Computed values

PySCF (PBE0-D3) run on (GeH3)2NH/Si(100) (Si–Ge dimer site) finished: E_bind (molecular adsorption) = 1.73 eV, hydrogen transfer barrier ΔE‡ = 0.784 eV, binding energy for dissociative chemisorption = 2.68 eV, energy gain upon dissociation = 0.942 eV